Al<sub>2</sub>O<sub>3</sub> on (0001) Al<sub>0.25</sub>Ga<sub>0.75</sub>N, O vacancy with added F (charge +1; 0.8 Å into the amorphous Al2O3 from the interface at the Ga face (0001) of Al0.25Ga0.75N; nearest its centre are F at 0.0 Å, Al at 1.9 Å and Ga at 2.0 Å) in a stack | PBEsol on HSE06 geometries (remark: atoms' shifts narrowly missed their lab check; one small model of the interface; the glass has partly ordered) | initial-state Al 2p binding energy shift due to the defect, for a single atom 1.9 Å from the defect centre 0.85 eV | initial-state Ga 2p binding energy shift due to the defect, for a single atom 2.0 Å from the defect centre 1.01 eV | initial-state Al 2p binding energy shift due to the defect, for a single atom 2.1 Å from the defect centre 0.79 eV | initial-state O 1s binding energy shift due to the defect, for a single atom 2.4 Å from the defect centre 0.69 eV | initial-state O 1s binding energy shift due to the defect, for a single atom 2.6 Å from the defect centre 0.45 eV | initial-state N 1s binding energy shift due to the defect, for a single atom 2.7 Å from the defect centre 0.65 eV
TiN(001)/amorphous Al<sub>2</sub>O<sub>3</sub>/TiN(001) with an excess of 5.2 O atoms nm⁻², Al on N's site (2.1 Å into the amorphous Al2O3 from the electrode's outer plane; nearest its centre are Al at 0.0 Å, O at 1.9 Å and O at 1.9 Å) in a stack | PBEsol on r2SCAN geometries (remark: atoms' shifts narrowly missed their lab check; one small model of the interface; the stack has a lower, rebuilt form; includes a wider rearrangement of the stack; atoms move off their sites) | initial-state ΔBE(Al 2p) due to the defect (single atom, 3rd highest ΔBE of 3 site types 2.8 Å from defect center) 0.34 eV | defect-induced Al 2p core-level binding energy shift (initial-state approximation, single atom at 2.8 Å from the defect centre, 2nd highest in value of 3 groups there) 0.53 eV | defect-induced ΔE<sub>B</sub>(Al 2p) (initial state, one atom 2.8 Å from the defect center, highest of 3 distinct values there) 1.10 eV | initial-state Al 2p binding energy shift due to the defect, for a single atom 3.0 Å from the defect centre 0.05 eV | initial-state O 1s binding energy shift due to the defect, for a single atom 3.1 Å from the defect centre 0.30 eV | initial-state Ti 2p binding energy shift due to the defect, for a single atom 3.1 Å from the defect centre -0.12 eV
a-Al<sub>2</sub>O<sub>3</sub>/a-InGaZnO<sub>4</sub> stack, O vacancy (charge +2; 4.3 Å into the amorphous Al2O3 from the interface; nearest its centre are Al at 2.0 Å, O at 2.0 Å and Al at 2.1 Å) in a stack | PBEsol on HSE06 geometries (remark: atoms' shifts narrowly missed their lab check; one small model of the interface; includes a wider rearrangement of the stack) | initial-state Al 2p binding energy shift due to the defect, for a single atom 2.0 Å from the defect centre 0.71 eV | initial-state O 1s binding energy shift due to the defect, for a single atom 2.0 Å from the defect centre 0.41 eV | initial-state Al 2p core-electron binding energy shift (ΔCEBE) induced by the defect on one atom lying 2.1 Å from its centre, the lower in value of 2 classes at that radius 0.56 eV | initial-state contribution to the defect-induced Al 2p binding-energy shift ΔE<sub>B</sub> of an individual atom 2.1 Å from the defect center (algebraically higher of 2 distinct shifts at that distance) 0.94 eV | initial-state O 1s binding energy shift due to the defect, for a single atom 2.1 Å from the defect centre 1.46 eV | initial-state O 1s binding energy shift due to the defect, for a single atom 2.3 Å from the defect centre 0.95 eV